Q: What does r²SCAN+rVV10 give for Nb replacing Ga in zinc-blende gallium(III) antimonide [F-43m]?
A: The r_min(Nb–Sb), charge state q = 0 is 2.73 Å and the Nb displacement from the ideal lattice site, charge state 0 is 0.13 Å.